Simulation summary

crystal & symmetry & system & functional & calculated smallest direct gap [eV] & experiment \\
\hline
K$_2$Li$_3$GaO$_4$ & P2$_1$/c, #14 & - & HSE06@PBE & 5.097 & - \\
Mg$_6$CdZnO$_8$ & Cmmm, #65 & - & DFT-r2SCAN & 2.687 & - \\
rock-salt BaSe & Fm-3m & - & HSE06@PBE & 2.971 & smallest direct gap 3.66 eV (NaCl type, single crystal, 2 K, direct gap at X point) \\
ZnTe & P63mc & at 6 GPa & HSE06@PBE & 2.684 & ZnTe (cubic, F-43m) at ambient pressure: band gap 2.25 eV (300 K) \\
Ga4TeSe2S & P3m1 & - & HSE06@PBE & 1.208 & - \\
3C-SiC & F-43m & +1.5% biaxial strain in the (001) plane & GW (G0W0@PBE) & 5.522 & unstrained SiC (cubic, F-43m): smallest direct gap 6.0 eV (300 K) \\
Sn2Ge2SeTe3 & Cm & -2% uniaxial strain along [001] & HSE06@PBE & 0.661 & - \\
orthorhombic FeTe$_2$ & - & - & SCAN & 0.782 & - \\